Simulation summary

[WC] hexagonal Zn3TlPAs2 (space group P-6m2), (0001) biaxial strain, ε_∥ = +1%, ε_⊥ = 0: computed band gap = 0.00 eV
[r²SCAN] CoCuAl (space group F-43m): computed band gap = 0.00 eV
[LDA] rhombohedral barium lanthanum iron oxide BaLa2FeO6 (space group R-3): computed band gap = 0.00 eV
[RPBE+D3] Sb3GaSe4Te2, freestanding sheet, isotropic in-plane strain of +6%: computed band gap = 0.44 eV
[LDA] SnMoSe4, sheet, +2.4% uniaxial strain in its plane, at right angles to a shortest lattice vector: computed band gap = 0.00 eV
[RPBE] hexagonal intermetallic LuNi5 (space group P6/mmm), sheared by +3.38% between the [0001] and [11-20] axes: computed band gap = 0.00 eV
[rev-vdW-DF2] rhombohedral BePbSTe (space group R3m), ε_[11-20] = -1.2%, uniaxial: computed band gap = 0.00 eV
[PBE+D3(BJ)] monoclinic Ti2P2As3I3 (space group Cm), ε_[010] = +3%, uniaxial: computed band gap = 0.00 eV
[TPSS] orthorhombic ordered ZrSi0.5Ge0.5 (space group Pmmm), in the unit cell of Ti2SiGe: computed band gap = 0.00 eV
[rSCAN] tetragonal ordered Ga0.5Al0.5Sb (space group P-4m2): computed band gap = 0.75 eV
[PBE0] PbGeSi4N8 (space group I-4): computed band gap = 3.77 eV
[LAK] rhombohedral ordered Mg0.8Zn0.2O (space group R-3m), ε_[0001] = -1.5%, uniaxial: computed band gap = 4.57 eV
[B3LYP] wurtzite indium nitride (space group P6_3mc): computed band gap = 1.01 eV [experiment: band gap 0.69 eV]
[GW (G0W0 from PBE)] trigonal copper bismuth oxide CuBiO2 (space group P3m1): computed band gap = 1.41 eV
[GW (G0W0 from PBE)] AsNbO4 (space group Cmmm): computed band gap = 0.72 eV
[PBE+D4] trigonal ordered InSe0.75S0.25 (space group P3m1), under biaxial strain of +2% in the (0001) plane (remark: doubtful: the gap is so narrow that the bands may be crossed or inverted): computed band gap = 0.08 eV
[HSE03] Na2CoGaO4 (space group C2/m), +2.4% uniaxial strain along [010]: computed band gap = 3.97 eV
[HSE06] AlBiFe2O6 (space group R3), +1.5% uniaxial strain along [0001]: computed band gap = 2.67 eV
[GW (G0W0 from PBE)] cubic strontium titanate (space group Pm-3m), at 20 GPa: computed band gap = 3.56 eV [experiment: SrTiO3 (cubic perovskite, Pm-3m) at ambient pressure: band gap 3.2 eV]
[PBE+SOC] WGe2 (space group I4/mmm), -0.5% biaxial strain in the (100) plane: computed band gap = 0.00 eV
[HSE06@PBE] trigonal Ca3SSe2 (space group P3m1): computed band gap = 3.11 eV
[revPBE+D3(BJ)] rhombohedral PbSiAs2 (space group R3m): computed band gap = 0.00 eV
[LDA (VWN)] trigonal iridium silicide Ir2Si3 (space group P-3m1): computed band gap = 0.00 eV
[GW (G0W0 from PBE)] orthorhombic KNbO3 (potassium niobate) (space group Amm2): computed band gap = 3.18 eV